The point defect P_O in α-Al2O3 [R-3c] (charge +1, C1 symmetry, atom: the defect's P, with 1 O and 3 Al as neighbours) was studied in r2SCAN, where its highest single-atom vibrational wavenumber with all other atoms frozen equals 600 cm-1, its Einstein wavenumber along the intermediate principal axis (all other atoms fixed) equals 492 cm-1 and its Einstein wavenumber along the softest principal axis (all other atoms fixed) equals 351 cm-1. The point defect Gd_Al in GaAl7N8 [Cm] (alloy with ordered site occupancy, 2a crystallographic site with 4 adjacent nitrogen atoms, 1.90 Å away on average) was studied in r2SCAN, where its r_min(Gd–N), charge state q = +1 equals 2.17 Å, its displacement of Gd from the lattice site in charge state +1 equals 0.17 Å, its r_min(Gd–N), charge state q = 0 equals 2.19 Å and its displacement of Gd from the lattice site in charge state 0 equals 0.05 Å. Within rev-vdW-DF2//r²SCAN+rVV10, the reaction 1/2 F2(g) → F(surface) on F/O/Ir(111) with θ_O = 0.25 ML (fcc, 2×2) and 7.9 F nm⁻² (surface unit cell of 1.02 nm²) (remark: r2SCAN+rVV10 missed its lab check; a rebuilt layer, which a real surface needn't reach) is found to have a mean differential reaction energy over the range from zero to this coverage of -2.24 eV and an incremental reaction energy, averaged from 3.9 per nm² up to this coverage of -1.99 eV. the reaction [CH3][N]1[SiH]2[N]([CH3])[C]12[CH3]* → [CH3][N]1[Si]2[N]([CH3])[C]12[CH3]* + H* on Co(0001) was studied in RPBE//rev-vdW-DF2 (remark: it probably has a faster way to split), where its E_a from the adsorbed reactant equals 0.01 eV and its apparent activation energy relative to the gas-phase reactant equals -2.27 eV. Within r2SCAN, an O atom (bonded to 1 Ga and 2 Zn; 3.08 Å from the defect) at interstitial H (charge +1; as a hydroxyl; nearest metals Zn at 2.4 Å, Zn at 2.5 Å, Zn at 2.5 Å, Zn at 2.7 Å and In at 3.2 Å) in amorphous In-Ga-Zn oxide (In:Ga:Zn = 1:1:4) (remark: such values missed their lab check; a learned potential made the glass) is found to have a ¹⁷O quadrupole coupling C_Q (eQV_zz/h) of 4.12 MHz and an electric-field-gradient (EFG) asymmetry η of 0.51. The point defect Ar_i in cubic La2O3 was studied in r²SCAN with HSE06 band edges (remark: the carriers may be the host's own; a lower state may be missing; a further charge may be stable), where its lower end of the stable charge-state range equals -1 e. perovskite BaTiO3 with 2 Ba replaced by Ca and 2 Ti by Hf in a supercell of 8 formula units (stress-free monoclinic Cm structure, one SQS configuration) was studied in r²SCAN+rVV10 (remark: not checked against measurements), where its calculated electronic band gap equals 2.83 eV. Within r²SCAN+rVV10 on rescaled rev-vdW-DF2 geometries, C out-diffusion at the Si/Ti-terminated C54-TiSi2(131) surface (a < b < c convention, 1.4 C nm⁻², emergence from the most stable subsurface site at depth ≤ 2.15 Å to the most stable surface site) (remark: not checked against measurements; a host atom moved far off its site; a lower minimum on the inner side makes the barrier from there higher; the highest saddle may be that of a move along the surface; the saddle leads to a state with a displaced host atom) is found to have an overall ΔE‡ (no ZPE correction) of 0.32 eV. Within HSE06 ΔSCF on r²SCAN geometries, the point defect Ir_i in 4H-SiC (4H polytype, charge +1, atom: C with 2 Si at 1.77 to 1.85 Å and 1 Ir at 1.83 Å, 1.8 Å from the defect) (remark: such values missed their lab check) is found to have a ΔE_B(C 1s) relative to the same site in the perfect lattice of 0.75 eV and a C 1s core-level binding energy shift relative to the average over C sites in the perfect crystal of 0.73 eV. Within LAK on r²SCAN geometries, a Ga atom (bonded to 4 O; 3.74 Å from the defect) at an O vacancy holding two H (charge +2; as one H on metal and a hydroxyl; the missing O was bonded to 3 Ga; nearest metals Ga at 1.9 Å, Ga at 1.9 Å, Ga at 3.1 Å, Ga at 3.8 Å and Ga at 3.9 Å) in amorphous In-Ga oxide (In:Ga = 1:5) (remark: such values missed their lab check; a learned potential made the glass) is found to have a nuclear quadrupole coupling constant C_Q of ⁷¹Ga of 32.1 MHz. the reaction CH3O* → CH3* + O* on Al/Cu-terminated θ-CuAl2(101) was studied in RPBE//rev-vdW-DF2, where its E_a from the adsorbed reactant equals 1.40 eV. The band of the O-H stretch of hydrogen-bonded OH bonded to Hf and Si (one mode per cell) at the reacting site before the step O-H* + O-Hf(OH)3* → (O)2Hf(OH)2* + H2O (earlier: HfCl4 binds at O-H and loses Cl as HCl, then H2O replaces the grafted group's Cl with OH, releasing HCl (three times)) on a-SiO2 surface at a coverage of 4.1 OH/nm² (1.5 nm² supercell) was studied in rev-vdW-DF2 (remark: such values missed their lab check in r2SCAN+rVV10; one small patch, and a learned potential made the glass), where its harmonic frequency equals 3333 cm-1. the reaction H2O* → OH* + H* on Rh(211) precovered with 1.7 hfac per nm² (1.78 nm² cell, hfac: hexafluoroacetylacetonate) was studied in harmonic transition-state theory on optB88-vdW//rev-vdW-DF2 (remark: the same calculation in rev-vdW-DF2 missed its lab check on clean surfaces' barriers; the layer has a lower arrangement that the search missed; counts from the reactant's rearranged layer; the search may have missed a lower arrangement of the layer), where its 300 °C reverse rate constant per site at unit coverages, log10(k/s⁻¹) equals 3.0. A nearest-neighbor Ta_Hf–Y_Hf pair in HfZrO4 [Pc] (polar orthorhombic phase, Hf and Zr in alternate (001) planes, charge +1, spin 1/2, about C1 symmetry, nucleus: Hf with 7 O at 2.09 to 2.28 Å, 2.12 Å from the atom with the most spin) was studied in r²SCAN on HSE06 geometries (remark: a lower, rearranged state exists; the isotropic part lacks core polarization), where its Hf-177 isotropic HFCC equals -16.6 MHz and its ¹⁷⁷Hf dipolar HFC A_dip (A∥ = A_iso + 2A_dip) equals -0.45 MHz. Within r2SCAN, an O atom (bonded to 2 Ga and 1 Zn; 3.95 Å from the defect) at an O vacancy (charge +2; the missing O was bonded to 2 Ga and 2 Zn; nearest metals Ga at 2.2 Å, Ga at 2.4 Å, Zn at 2.5 Å, Zn at 2.8 Å and Ga at 3.4 Å) in amorphous gallium zinc oxide with an atomic Ga:Zn ratio of 5:1 (remark: not checked against measurements; a learned potential made the glass; without the cell's charged background, about 0.2 eV higher per unit of positive charge; with the core hole its sign may differ) is found to have an initial-state contribution to the O 1s binding energy shift from the average over O atoms in the defect-free film of 0.07 eV and a defect-induced initial-state shift in the O 1s binding energy of the same atom of 0.47 eV. Within r²SCAN+rVV10//rev-vdW-DF2, the elementary step NiCl2(ads) → NiCl(ads) + Cl(ads) on Ni-terminated δ-Ni2Si(100) (cell axes b < a < c) at Ni precoverage of 22.9 nm⁻² (1.05 nm² surface supercell) (remark: the same calculation in rev-vdW-DF2 missed its lab check on clean surfaces' barriers; may include the slab's own magnetism; no saddle was found on the path) is found to have a highest energy on the proposed pathway, referenced to products adsorbed on separate slabs of 0.10 eV, a top of the proposed energy profile, with the gas-phase reactant as the zero of energy of -4.39 eV and a peak energy shift ΔE_peak vs. the clean surface (proposed path, gas-referenced energies) of -0.93 eV.